First-principles data

| Formula | Space group | System | Method | Remark | Result |
|---|---|---|---|---|---|
| InP | F-43m | cleavage on the (100) plane, cut between atomic planes 1.48 Å apart, with P outermost on one side and In on the other | r²SCAN | on a k-mesh that may miss the band edges | calculated band gap (at a rigid opening of 1.05 Å) 0.00 eV; calculated band gap (at a rigid opening of 1.4 Å) 0.00 eV; calculated band gap (at a rigid opening of 1.9 Å) 0.00 eV; calculated band gap (at a rigid opening of 2.6 Å) 0.00 eV; calculated band gap (at a rigid opening of 3.6 Å) 0.00 eV |
| Ga2O3 | C2/m | cleavage on the (-201) plane, β-gallia-type structure, axes b < c < a, β = 104°, cut between atomic planes 1.07 Å apart, with Ga outermost on both sides | r²SCAN | on a k-mesh that may miss the band edges | calculated band gap (at a rigid opening of 1.4 Å) 0.69 eV; calculated band gap (at a rigid opening of 1.9 Å) 0.12 eV; calculated band gap (at a rigid opening of 2.6 Å) 0.00 eV; calculated band gap (at a rigid opening of 3.6 Å) 0.08 eV |